| Crystal | Symmetry | Theory | Density of states within about 0.2 eV of the Fermi level [states/eV per atom] |
|---|---|---|---|
| Hf₂GeN | P6₃/mmc, No. 194 | HSE03+SOC | 0.315 |